First-principles data

According to r²SCAN+rVV10, monoclinic La6PtTe5 (lanthanum platinum telluride) [C2/m] has a platinum electric field gradient (V_zz) of -18.4 ×10²¹ V/m² and an electric field gradient asymmetry η at the platinum nucleus of 0.29.
At the r2SCAN meta-GGA level, trigonal intermetallic SrLa2Ru [P-3m1] shows a strontium electric field gradient (V_zz) of 1.92 ×10²¹ V/m², an electric field gradient asymmetry η at the strontium nucleus of 0.00, a Sr NQCC (absolute value) of 14.1 MHz, a highest Sr NQR frequency of 2.36 MHz, a lanthanum electric field gradient (V_zz) of 5.17 ×10²¹ V/m² and an electric field gradient asymmetry η at the lanthanum nucleus of 0.00.
According to r2SCAN meta-GGA, tetragonal Sr4HgF10 (strontium mercury fluoride) [I4/m] has a mercury electric field gradient (V_zz) of 0.121 ×10²¹ V/m² and an electric field gradient asymmetry η at the mercury nucleus of 0.00.
At the r2SCAN meta-GGA level, orthorhombic Y2IrAs (yttrium iridium arsenide) [Amm2] shows an iridium electric field gradient (V_zz) of 24.3 ×10²¹ V/m², an electric field gradient asymmetry η at the iridium nucleus of 0.21, an Ir NQCC (absolute value) of 480 MHz and a highest Ir NQR frequency of 242 MHz.
At the r²SCAN+U level, triclinic Ce6OsBr10 (cerium osmium bromide) [P-1] shows an osmium electric field gradient (V_zz) of -55.4 ×10²¹ V/m², an electric field gradient asymmetry η at the osmium nucleus of 0.10, an Os NQCC (absolute value) of 1151 MHz and a highest Os NQR frequency of 577 MHz.
According to r2SCAN meta-GGA, Ni2PtSi2 [P4/mbm] has a platinum electric field gradient (V_zz) of -3.59 ×10²¹ V/m² and an electric field gradient asymmetry η at the platinum nucleus of 0.00.
At the r2SCAN meta-GGA level, tetragonal intermetallic La2Pd3AuGa4 [P-4m2] shows a gold electric field gradient (V_zz) of 5.16 ×10²¹ V/m² and an electric field gradient asymmetry η at the gold nucleus of 0.00.
According to r2SCAN meta-GGA, trigonal AgMgIrCl6 (silver magnesium iridium chloride) [P-31c] has an iridium electric field gradient (V_zz) of -0.33 ×10²¹ V/m², an electric field gradient asymmetry η at the iridium nucleus of 0.00, an Ir NQCC (absolute value) of 6.51 MHz and a highest Ir NQR frequency of 3.25 MHz.
At the r²SCAN+rVV10 level, MnIrSe4 [P2/m] shows an iridium electric field gradient (V_zz) of -9.41 ×10²¹ V/m² and an electric field gradient asymmetry η at the iridium nucleus of 0.36.
At the r2SCAN meta-GGA level, orthorhombic intermetallic Fe6Co5Ir [Immm] shows an iridium electric field gradient (V_zz) of 1.16 ×10²¹ V/m², an electric field gradient asymmetry η at the iridium nucleus of 0.05, an Ir NQCC (absolute value) of 22.9 MHz and a highest Ir NQR frequency of 11.4 MHz.
According to r2SCAN meta-GGA, orthorhombic intermetallic NiPt3 [Pmm2] has a nickel electric field gradient (V_zz) of 0.44 ×10²¹ V/m², an electric field gradient asymmetry η at the nickel nucleus of 0.32, a Ni NQCC (absolute value) of 1.71 MHz and a highest Ni NQR frequency of 0.870 MHz.
According to r2SCAN meta-GGA, orthorhombic intermetallic La2CoAu [Amm2] has a gold electric field gradient (V_zz) of -15.6 ×10²¹ V/m² and an electric field gradient asymmetry η at the gold nucleus of 0.97.
According to r2SCAN meta-GGA, orthorhombic Ca2RhIrSi2 (calcium rhodium iridium silicide) [Ibam] has an iridium electric field gradient (V_zz) of 5.76 ×10²¹ V/m², an electric field gradient asymmetry η at the iridium nucleus of 0.37, an Ir NQCC (absolute value) of 114 MHz and a highest Ir NQR frequency of 58.1 MHz.
According to r2SCAN meta-GGA, trigonal intermetallic Pd3Au2Bi [P-3m1] has a gold electric field gradient (V_zz) of -0.71 ×10²¹ V/m², an electric field gradient asymmetry η at the gold nucleus of 0.00, an Au NQCC (absolute value) of 9.37 MHz and a highest Au NQR frequency of 4.69 MHz.
According to r2SCAN meta-GGA, triclinic intermetallic Ni7IrZn4 [P-1] has an iridium electric field gradient (V_zz) of 10.6 ×10²¹ V/m², an electric field gradient asymmetry η at the iridium nucleus of 0.30, an Ir NQCC (absolute value) of 208 MHz and a highest Ir NQR frequency of 106 MHz.
At the r2SCAN meta-GGA level, rhombohedral intermetallic Sr3Pt8Au [R3m] shows a gold electric field gradient (V_zz) of -2.05 ×10²¹ V/m², an electric field gradient asymmetry η at the gold nucleus of 0.00, an Au NQCC (absolute value) of 27.1 MHz and a highest Au NQR frequency of 13.6 MHz.
At the r2SCAN meta-GGA level, orthorhombic intermetallic SrMg5Pt2 [Immm] shows a platinum electric field gradient (V_zz) of -6.01 ×10²¹ V/m² and an electric field gradient asymmetry η at the platinum nucleus of 0.35.
According to r2SCAN meta-GGA, tetragonal intermetallic La5AuGa4 [P4/mmm] has a gold electric field gradient (V_zz) of -5.85 ×10²¹ V/m², an electric field gradient asymmetry η at the gold nucleus of 0.00, an Au NQCC (absolute value) of 77.3 MHz and a highest Au NQR frequency of 38.7 MHz.
At the r2SCAN meta-GGA level, tetragonal La2Rh3IrSi4 (lanthanum rhodium iridium silicide) [P-4m2] shows an iridium electric field gradient (V_zz) of -7.36 ×10²¹ V/m² and an electric field gradient asymmetry η at the iridium nucleus of 0.00.
At the r2SCAN meta-GGA level, PtZn2Al6 [Immm] shows a platinum electric field gradient (V_zz) of 1.44 ×10²¹ V/m² and an electric field gradient asymmetry η at the platinum nucleus of 0.09.
According to r2SCAN meta-GGA, NaCu2HgF8 [I422] has a mercury electric field gradient (V_zz) of 4.05 ×10²¹ V/m², an electric field gradient asymmetry η at the mercury nucleus of 0.00, a Hg NQCC (absolute value) of 37.9 MHz and a highest Hg NQR frequency of 19.0 MHz.
At the r2SCAN meta-GGA level, tetragonal La2IrAuC (lanthanum iridium gold carbide) [P4/mmm] shows an iridium electric field gradient (V_zz) of -73.5 ×10²¹ V/m² and an electric field gradient asymmetry η at the iridium nucleus of 0.00.
According to r2SCAN meta-GGA, WNi4Pt4 [I4/mmm] has a platinum electric field gradient (V_zz) of 6.84 ×10²¹ V/m² and an electric field gradient asymmetry η at the platinum nucleus of 0.13.
According to r²SCAN+U, orthorhombic Rb2CoAuO4 (rubidium cobalt gold oxide) [Amm2] has a gold electric field gradient (V_zz) of -21.1 ×10²¹ V/m² and an electric field gradient asymmetry η at the gold nucleus of 0.84.